At the DFT-PBEsol level, Be₃Mn (Pm-3m, no. 221) shows a magnetization M of 0.22 μB per atom.

Experiment gives MnNi2Sb (Fm-3m) a saturation moment per atom of 0.825 μB. According to WC, full-Heusler MnNi₂Sb has a magnetization M of 0.98 μB per atom.

At the DFT-PBEsol level, a (100) thin film of LiFeAs (about 8 Å thick, with Cd for the outermost Li) shows a magnetization M of 0.63 μB per atom.

According to DFT-PBE, a (11-20) thin film of NiAs (about 7 Å thick, with Mn for the outermost Ni) has a magnetization M of 0.59 μB per atom.

According to DFT-HSE06, antifluorite K₂ReCl₆ (Fm-3m, no. 225) (remark: not the ground state) has a magnetization M of 0.33 μB per atom.

At the DFT (LDA) level, a (110) thin film of NiFe (about 9 Å thick ({100} on the underlying cubic axes)) shows a magnetization M of 1.61 μB per atom.

According to WC, HfCoIrSi2 (Cmme) has a magnetization M of 0.02 μB per atom.

According to vdW-DF-cx, a (010) thin film of NbMn (about 11 Å thick ({110} on the underlying cubic axes)) has a magnetization M of 0.35 μB per atom.

According to DFT (LDA), the (11-20) facet of FePtNi (P3m1, no. 156) (6.7 Å film) has a magnetization M of 1.33 μB per atom.

At the DFT-PBE level, LaCo₂Ni₂Zn (Ama2, no. 40) shows a magnetization M of 0.40 μB per atom.

According to DFT-PBE, the (100) facet of MnSnGe (P4/nmm, no. 129) (4.3 Å film) (remark: not the ground state) has a magnetization M of 1.17 μB per atom.

According to DFT-PBE, a (010) thin film of FeNiB₂ (about 7 Å thick (on the ordered crystal's own axes)) has a magnetization M of 0.34 μB per atom.

According to DFT-r2SCAN, a (11-20) thin film of CrB₂ (about 7 Å thick, with W for the outermost Cr) has a magnetization M of 0.36 μB per atom.

At the DFT-PBE level, the (111) surface of Co3Cu (Pm-3m) (6.1 Å film) shows a magnetization M of 1.31 μB per atom.

At the DFT-r2SCAN level, VNbO₄ (I-4m2, no. 119) shows a magnetization M of 0.33 μB per atom.

At the DFT-PBEsol level, a (311) thin film of Au (about 12 Å thick, with Co for the outermost Au) shows a magnetization M of 0.41 μB per atom.